Calculated properties

* GeSi5 (space group #156): DFT (PBEsol) lattice constant a 3.868 Å, lattice constant c 9.471 Å, density 2.883 g/cm³, mean distance to the nearest neighbour 2.358 Å